{"compound": "ordered Ga0.875Al0.125As", "space_group": "F-43m, cubic", "system": "Ag dopant on a Ga site, ordered alloy, 24g Wyckoff site, 4-fold As coordination, average bond length 2.46 Å", "method": "DD-RSH-CAM", "distance from the Ag atom to its nearest neighbour, As (charge 0) [Å]": 2.51, "displacement of the Ag atom from the lattice site (charge 0) [Å]": 0.01, "distance from the Ag atom to its nearest neighbour, As (charge -1) [Å]": 2.51, "displacement of the Ag atom from the lattice site (charge -1) [Å]": 0.02}